DFT results

At the r²SCAN level, Ag$_{3}$ScSn$_{4}$Sr$_{2}$ in P$\bar{4}$m2 shows a Sr 4d projected DOS at the Fermi level (states/eV per Sr atom) of 0.20, a Sc 3d projected DOS at the Fermi level (states/eV per Sc atom) of 0.68, an Ag 4d projected DOS at the Fermi level (states/eV per Ag atom) of 0.069, a Sn 5s projected DOS at the Fermi level (states/eV per Sn atom) of 0.041 and a Sn 5p projected DOS at the Fermi level (states/eV per Sn atom) of 0.44.
At the r²SCAN level, Ba$_{2}$MgZn$_{3}$ in Cmcm shows a Ba 5d projected DOS at the Fermi level (states/eV per Ba atom) of 0.78 and a Zn 3d projected DOS at the Fermi level (states/eV per Zn atom) of 0.005.
According to r²SCAN, CaNi$_{4}$Si$_{2}$Sr in P$\bar{6}$m2 has a Sr 4d projected DOS at the Fermi level (states/eV per Sr atom) of 0.36, a Ca 3d projected DOS at the Fermi level (states/eV per Ca atom) of 0.26, a Ni 3d projected DOS at the Fermi level (states/eV per Ni atom) of 0.54 and a Si 3p projected DOS at the Fermi level (states/eV per Si atom) of 0.43.
According to r²SCAN, AlCu$_{4}$Y$_{2}$Zn$_{3}$ in P$\bar{4}$m2 has an Y 4d projected DOS at the Fermi level (states/eV per Y atom) of 1.07, a Cu 3d projected DOS at the Fermi level (states/eV per Cu atom) of 0.11, a Zn 3d projected DOS at the Fermi level (states/eV per Zn atom) of 0.013 and an Al 3p projected DOS at the Fermi level (states/eV per Al atom) of 0.80.
According to r²SCAN, AlAu$_{2}$Pd in P4/mmm has an Au 5d projected DOS at the Fermi level (states/eV per Au atom) of 0.16, a Pd 4d projected DOS at the Fermi level (states/eV per Pd atom) of 0.46 and an Al 3p projected DOS at the Fermi level (states/eV per Al atom) of 0.68.
At the r²SCAN level, B$_{11}$Ta$_{8}$ in Imm2 shows a Ta 5d projected DOS at the Fermi level (states/eV per Ta atom) of 0.43 and a B 2p projected DOS at the Fermi level (states/eV per B atom) of 0.066.
According to r²SCAN, Ag8Zn2In in C2/m has an Ag 4d projected DOS at the Fermi level (states/eV per Ag atom) of 0.038, a Zn 3d projected DOS at the Fermi level (states/eV per Zn atom) of 0.004, an In 5s projected DOS at the Fermi level (states/eV per In atom) of 0.11 and an In 5p projected DOS at the Fermi level (states/eV per In atom) of 0.51.
According to r²SCAN, Ir$_{2}$Ni$_{2}$Rh in C2/m has a Ni 3d projected DOS at the Fermi level (states/eV per Ni atom) of 1.19, a Rh 4d projected DOS at the Fermi level (states/eV per Rh atom) of 0.98 and an Ir 5d projected DOS at the Fermi level (states/eV per Ir atom) of 0.88.
According to r²SCAN, AgIn$_{2}$MgSr in Imm2 has a Sr 4d projected DOS at the Fermi level (states/eV per Sr atom) of 0.59, an Ag 4d projected DOS at the Fermi level (states/eV per Ag atom) of 0.048, an In 5s projected DOS at the Fermi level (states/eV per In atom) of 0.042 and an In 5p projected DOS at the Fermi level (states/eV per In atom) of 0.67.
At the r²SCAN level, α-Si$_{2}$Th shows a Th 6d projected DOS at the Fermi level (states/eV per Th atom) of 0.53, a Th 5f projected DOS at the Fermi level (states/eV per Th atom) of 0.57 and a Si 3p projected DOS at the Fermi level (states/eV per Si atom) of 0.27.
According to r²SCAN, Zr6CrTe2 in P-62m has a Zr 4d projected DOS at the Fermi level (states/eV per Zr atom) of 0.81, a Cr 3d projected DOS at the Fermi level (states/eV per Cr atom) of 0.59, a Te 5s projected DOS at the Fermi level (states/eV per Te atom) of 0.007 and a Te 5p projected DOS at the Fermi level (states/eV per Te atom) of 0.051.
According to r²SCAN, CoLa$_{2}$Zn$_{16}$ in R3m has a La 5d projected DOS at the Fermi level (states/eV per La atom) of 0.79, a La 4f projected DOS at the Fermi level (states/eV per La atom) of 0.096, a Co 3d projected DOS at the Fermi level (states/eV per Co atom) of 1.38 and a Zn 3d projected DOS at the Fermi level (states/eV per Zn atom) of 0.007.